crystal	symmetry	system	experiment	theory	remark	result
Cd₅Hg₂Se₂Te₅	R3m	-	-	HSE06	-	theoretical energy band gap 0.36 eV
C₃₄H₂₀F₄O₂	P1̄	at 6 GPa	-	PBEsol+D3(BJ)	doubtful	average electron effective mass 1.91 mₑ
Pt₂AgCu₃	P4/mmm	-	-	HSE06	-	density of states N(E) averaged over approximately EF ± 0.2 eV 0.275 states/eV per atom; modulus of rigidity (Hill average) 51.63 GPa; Young's modulus (Voigt–Reuss–Hill average) 139.3 GPa; single-crystal elastic constant C11 244.9 GPa; single-crystal elastic constant C12 95.28 GPa; single-crystal elastic constant C13 142.1 GPa
Mg₂C (magnesium methanide)	Fm3̄m	-	density = 2.503 g/cm³ (cubic)	HSE06	-	unit-cell parameter a 5.412 Å; volumetric mass density 2.541 g/cm^3; ⟨dNN⟩ 2.343 Å; shortest C–neighbor distance in the first coordination shell 2.343 Å; maximum first-shell bond length around carbon 2.343 Å
W₄PtGaS₈	F4̄3m	-	-	LDA	doubtful: the average over energy may be far from the value at the Fermi level itself, and can even change the other way	density of states N(E) averaged over approximately EF ± 0.4 eV 0.453 states/eV per atom
C14Cl8S2	P21/c	-	-	SevenNet-l3i5+D3(BJ) (machine-learned potential)	-	lowest zone-center optical phonon frequency (negative if imaginary) 20.01 cm-1
Cu2GeS3	Imm2	at 10 GPa	-	PBEsol+D3(BJ)	-	density of states N(E) averaged over approximately EF ± 0.2 eV 0.050 states/eV per atom
SrAuAs	P6̄m2	-1.2% biaxial strain in the (0001) plane	-	r2SCAN	-	density of states N(E) averaged over approximately EF ± 0.2 eV 0.228 states/eV per atom; average band velocity magnitude at EF 3.884 10⁵ m/s; elastic strain energy 4.342 meV per atom; average of the two in-plane principal stresses (tension taken as positive) -2.333 GPa
GeSiC	P3̄m1	-	-	r2SCAN+rVV10	-	unit-cell parameter a 3.046 Å; length of lattice vector c 11.03 Å; volumetric mass density 4.224 g/cm^3; ⟨dNN⟩ 1.913 Å
Mn₇S₂Te₅	R3m	on the lattice of Zn7S2Te5	-	r2SCAN	-	⟨dNN⟩ 2.523 Å; average Mn-site bond length (4 nearest neighbors) 2.577 Å
VS₂H	R3m	-	-	r2SCAN+D3(BJ)	-	single-crystal elastic constant C13 12.44 GPa; single-crystal elastic constant C33 49.51 GPa; single-crystal elastic constant C44 14.52 GPa; Poisson's ratio (Voigt–Reuss–Hill average) 0.243
ScAgV2O7	C2	-	-	PET-OMat-S (machine-learned potential)	-	compression modulus 87 GPa
LiSeO₂F	P2₁/m	-	-	HSE06	-	volumetric mass density 3.113 g/cm^3; ⟨dNN⟩ 1.742 Å; unit-cell parameter a 3.787 Å; unit cell dimension b 5.908 Å; length of lattice vector c 6.767 Å; angle β between the conventional lattice vectors a and c 105.3 deg
HgSnS	Cmcm	-	-	r2SCAN+rVV10	-	maximum first-shell bond length around mercury 2.929 Å
ordered Mg₀.₄Zn₀.₆S₀.₂Se₀.₈	R3m	-	-	PBEsol	-	average electron effective mass 0.13 mₑ
ordered Rb₀.₅K₂Li₀.₅As	R3̄m	-	-	MACE-MPA-0 (machine-learned potential)	-	average volume per atom 33.9 Å³ per atom
SrAgSn	P6̄m2	-	-	MACE-MPA-0 (machine-learned potential)	-	lowest zone-center optical phonon frequency (negative if imaginary) 69.47 cm-1
C7H10O5	P21	at 6 GPa	-	DD-r2SCANH	-	theoretical smallest direct gap 8.452 eV
Pd2AgSn	P4/mmm	on the lattice of Pd2CuSn	-	r2SCAN	-	Debye temperature from elastic wave velocities 307.4 K
HfTiNbPb	P4mm	-	-	PBEsol	-	compression modulus 121 GPa
MgPd₄Au₄	I4/mmm	-	-	PBEsol	-	theoretical energy band gap 0.00 eV
Co₆HfGe₄	P6̄m2	-	-	PET-OMat-S (machine-learned potential)	-	modulus of rigidity (Hill average) 82.98 GPa; Young's modulus (Voigt–Reuss–Hill average) 215.9 GPa; single-crystal elastic constant C11 273.2 GPa; single-crystal elastic constant C12 128.4 GPa; single-crystal elastic constant C13 134.7 GPa; single-crystal elastic constant C33 284.2 GPa
Ti₃Ru₂Ir	I4/mmm	I4/mmm order with 67% unlike pairs	-	PET-MAD-S 1.6 (machine-learned potential)	-	polycrystalline transverse sound velocity 2.897 km s⁻¹; Debye temperature from elastic wave velocities 391.9 K
TaO2	P21/c	-	-	HSE06	doubtful: it includes the strain energy of another functional's geometry	heat of formation -2.70 eV atom⁻¹
Sb4N6Se	Pnnm	-	-	TPSSh	-	theoretical smallest direct gap 0.946 eV
FePSe	P2₁/c	-1.5% uniaxial strain along [001]	-	HSE06	-	average electron effective mass 2.43 mₑ
TaNi2B4	Immm	at 3 GPa	-	PBEsol+DMFT	-	long-time d-shell moment in the paramagnet (maximum over sites) 0.067 μB; largest unscreened (instantaneous) d-shell local moment 1.057 μB; ratio of the quasiparticle effective mass to the band mass 1.175
Mn₂IrRh₂PtAl₂	P4̄m2	-	-	HSE06	-	density of states N(E) averaged over approximately EF ± 0.2 eV 0.129 states/eV per atom; spin polarisation in the vicinity of the Fermi level 14.70 %; highest spin moment of any atom 4.190 μB
CrRh₂Pb	I4/mmm	+1% biaxial strain in the (001) plane	-	PBEsol	-	magnetic moment 0.00 μB/atom
Ti2CrIr2NiGa2	P-4m2	-	-	r2SCAN	doubtful	lowest zone-center optical phonon frequency (negative if imaginary) 93.82 cm-1
Sc₄Ru₃Pd	I4/mmm	-	-	HSE06	doubtful: it includes the strain energy of another functional's geometry	heat of formation -0.86 eV atom⁻¹
SrAg₄Zn	P6̄m2	-	-	SevenNet-0 (machine-learned potential)	-	modulus of rigidity (Hill average) 16.35 GPa; Young's modulus (Voigt–Reuss–Hill average) 44.91 GPa; single-crystal elastic constant C11 76.46 GPa; single-crystal elastic constant C12 43.04 GPa; single-crystal elastic constant C13 48.99 GPa; single-crystal elastic constant C33 106.9 GPa